Simulation summary

Compound	Case	Theory	Mean bond length from As to the ligand's alcohol O [Å]	Average distance from arsenic to the coordinated carboxyl oxygen [angstrom]	Mean arsenic–oxygen distance for coordinated OH⁻ [angstrom]	Number of H-bonds donated to outer-shell waters	Hydrogen-bond number N_HB (donor: outer waters, acceptor: solute)
[As(C₄H₄O₆)(OH)] in aqueous solution	trigonal pyramidal, singlet, ligand bound by 1 alcohol O and 1 carboxyl O, protonated at alcohol O and carboxyl O; ligand, in any protonation state: L-tartrate	B3LYP-D4/C-PCM with 12 explicit outer waters	1.825	1.919	1.785	2	4